Computed values

r²SCAN+rVV10 gives half-Heusler ThRhSb (at 300 K) a lattice thermal conductivity of 4.2 W m-1 K-1, a lattice thermal conductivity κ_pure of isotopically pure material of 4.2 W m-1 K-1, a lattice thermal conductivity including grain-boundary scattering (100 nm grains) of 3.2 W m-1 K-1, a phonon thermal diffusivity of 2.6 mm²/s, a ρc_v of 1.62 MJ/(m³ K) and a Cv-weighted anharmonic phonon linewidth as % of frequency of 1.5.

r²SCAN + SOC predicts that conduction electrons in Y3SbO3 [C2/m] (remark: The undoped crystal's own electrons and holes change the coefficient by 10 μV/K or more up to 10¹⁹ per cm³ at 600 K and up to 10²⁰ at 900 K, and the second set's often at heavier doping and lower temperature too. Those values, of which some even have their sign reversed, hang on the gap, and on giving electrons and holes the same relaxation time. r2SCAN usually makes a gap too narrow. HSE06 gives these bands a gap of 0.95 eV) has a Seebeck coefficient S at T = 300 K and doping concentration 1e+18 cm⁻³ of -707 μV/K, a Seebeck coefficient S at T = 300 K and doping concentration 1e+19 cm⁻³ of -508 μV/K, a Seebeck coefficient S at T = 300 K and doping concentration 1e+20 cm⁻³ of -310 μV/K and a Seebeck coefficient S at T = 300 K and doping concentration 1e+21 cm⁻³ of -114 μV/K.

DFT (r2SCAN) predicts that K2BiF5 [Pnma] has a √⟨u²⟩ per Cartesian component for K at 0 K of 0.063 Å, a √⟨u²⟩ per Cartesian component for Bi at 0 K of 0.035 Å and a √⟨u²⟩ per Cartesian component for F at 0 K of 0.073 Å.

DFT (r2SCAN) gives Ba2MoO3F4 [Cc] an average on-site force constant of Ba of 93 N/m, an average on-site force constant of Mo of 806 N/m, an average on-site force constant of O of 269 N/m and an average on-site force constant of F of 73 N/m.

r²SCAN+U gives LiMnFeO4 [Imma] (at 600 K) a third-order anharmonic force in classically sampled thermal configurations as a percent of the harmonic force of 21, a Γ_4ph as a percentage of Γ_total for heat-carrying phonons of 8 and a tunnelling contribution as a percentage of thermal conductivity of 7.

r²SCAN + SOC gives hole carriers in CaAg2Te2 [P-3m1] a Seebeck coefficient S at T = 900 K and doping concentration 1e+18 cm⁻³ of 617 μV/K, a Seebeck coefficient S at T = 900 K and doping concentration 1e+19 cm⁻³ of 422 μV/K, a Seebeck coefficient S at T = 900 K and doping concentration 1e+20 cm⁻³ of 241 μV/K and a Seebeck coefficient S at T = 900 K and doping concentration 1e+21 cm⁻³ of 91 μV/K.

DFT (r2SCAN) gives CsHS2O7 [P-1] an average on-site force constant of Cs of 27 N/m, an average on-site force constant of H of 190 N/m, an average on-site force constant of S of 1256 N/m and an average on-site force constant of O of 403 N/m.

DFT (r2SCAN) predicts that mu-Ta7Fe6 has a mean linear expansion coefficient α at 100 K of 3.9 ppm/K, a mean linear expansion coefficient α at 200 K of 5.6 ppm/K, a mean linear expansion coefficient α at 300 K of 6.1 ppm/K, a mean linear expansion coefficient α at 400 K of 6.2 ppm/K, a mean linear expansion coefficient α at 500 K of 6.3 ppm/K and a mean linear expansion coefficient α at 700 K of 6.3 ppm/K.